Calculated properties

crystal	space group	system	theory	remark	result
Mo3VSeTe7	P3m1, #156	Br atom occupying a Te lattice site (site 6 of 7), 1 in 21	LDA	doubtful: it includes the strain energy of another functional's geometry	substitution energy E_sub -1.16 eV
CaTl3(111) surface	Pm-3m, #221	5.5 Å film	LDA	doubtful	work function 3.91 eV
Ta3VMn2Os2	I4mm, #107	-	GGA-PBEsol	-	average volume per atom 14.3 A^3/atom
Ag3InSn2	Cmcm, #63	-	LDA	doubtful: it includes the strain energy of another functional's geometry	enthalpy of formation 0.04 eV atom⁻¹